First-principles data

We ran DFT (PBEsol) on a gallium substitutional on tin in rutile SnO2 [P42/mnm] (defect charge of +1) and found that its separation between gallium and its 5th closest neighboring oxygen atom is 2.06 Å, its k_stretch(Ga–O) for the 5th nearest O is 1.4 eV/Å², its separation between gallium and its 6th closest neighboring oxygen atom is 2.32 Å and its k_stretch(Ga–O) for the 6th nearest O is 0.6 eV/Å².